DFT results

HfNBr on MoS2; r2SCAN+rVV10 with HSE06 band edges (remark: this method failed a lab check: barrier for holes); barrier height for holes going from MoS2 to HfNBr 0.749 eV
Ta3Ni deposited on a-SiO2; r2SCAN with HSE06 band edges (remark: a learned potential made the glass; doubtful); p-type Schottky barrier height 5.115 eV
Fm-3m MnSe(100) on P-4m2 CdZnTe2(100) [zincblende (110)]; r2SCAN+rVV10 with HSE06 band edges; barrier height for holes going from MnSe to CdZnTe2 0.24 eV; barrier height for electrons going from CdZnTe2 to MnSe 0.91 eV
KMnF3(110) (Pm-3m)/NiFe2O4(100) (Imma) [spinel (110)] heterojunction; r2SCAN+rVV10 with HSE06 band edges; barrier height for holes going from KMnF3 to NiFe2O4 -0.35 eV; barrier height for electrons going from NiFe2O4 to KMnF3 2.21 eV
FePt(101) (P4/mmm)/Y2SiO5(11-1) (C2/c) interface; r2SCAN+rVV10; minimum distance across the interface d_min 2.05 angstrom; interface dipole potential 1.72 eV
Sb in place of Si at the interface of C49-TiSi2(021) on Si(110), 1.19×10¹⁴ per cm²; DFT-r2SCAN (remark: the contact is strongly strained; the reference site may not be converged; an idealized interface; this method failed its lab check); energy of segregation from the silicon interior to the interface -1.43 eV; dopant segregation energy, C49-TiSi2 bulk to interface -1.53 eV; ΔE_partition (Si → C49-TiSi2) 0.11 eV
Au(111)–corundum-structured Al2O3(11−20) interface; r2SCAN+rVV10; interlayer distance at the interface 2.29 angstrom
AlInN2(100) (Pmc21) [wurtzite (11-20)]/ZnAs2(100) (P21/c) heterojunction; r2SCAN+rVV10 with HSE06 band edges; barrier height for holes going from AlInN2 to ZnAs2 -1.79 eV; barrier height for electrons going from ZnAs2 to AlInN2 -0.15 eV
Si/a-Ga0.7Ba0.3O1.35 interface; r2SCAN with hybrid band edges (remark: a learned potential made the glass; this method failed its lab check); barrier height for electrons going from Si to Ga0.7Ba0.3O1.35 0.167 eV; barrier height for holes going from Si to Ga0.7Ba0.3O1.35 3.78 eV
La2Zr2O7(110) (Fd-3m)/Ti(0001) (P63/mmc) interface; r2SCAN+rVV10 (remark: an idealized interface; this method failed its lab check); relaxed-ion inverse interface capacitance -0.8 m²/F; ΔEOT in the static (relaxed-ion) limit -0.3 angstrom
P4/mmm FePt(101) on C2/c Lu2SiO5(11-1); r2SCAN+rVV10; minimum distance across the interface d_min 2.03 angstrom; interface dipole potential 1.51 eV
crystalline VWC2 deposited on a-Al2O3, with 7 interfacial O atoms per nm²; DFT-r2SCAN (remark: a learned potential made the glass); Φ_m of the separated electrode 5.470 eV
Cr2AlC(0001) (P63/mmc)/Cu3Al(100) (Pmmn) interface; r2SCAN+rVV10; work of separation W_sep 4.27 J m⁻²; minimum distance across the interface d_min 2.38 angstrom; junction contact potential -0.25 eV
YGe on α-Ga2O3(0001); DFT-r2SCAN; specific interfacial energy -4.27 J m⁻²
P21 HfZrO4(001) [ferroelectric hafnia (100)] on Pca21 ZrO2(100); r2SCAN+rVV10; work of separation W_sep 3.72 J m⁻²; minimum distance across the interface d_min 2.14 angstrom; interface dipole potential 0.16 eV
Cr3C2(001) (Pnma)/HfZrO4(101) (P-1) [baddeleyite (-101)] interface; r2SCAN+rVV10 with HSE06 band edges (remark: this method failed a lab check: a barrier's change between two metals on one substrate); n-type Schottky barrier height 1.44 eV; p-type Schottky barrier height 3.93 eV